Ag2CuMnF8 (silver copper manganese fluoride) (I-4m2, #119) by r2SCAN+U => magnetic polarization J 0.29 T, spin polarization ratio at the Fermi level 98 %
Mn3FeAs4 (manganese iron arsenide) (P2/m, #10) by r2SCAN meta-GGA => magnetic polarization J 1.15 T, spin polarization ratio at the Fermi level 1 %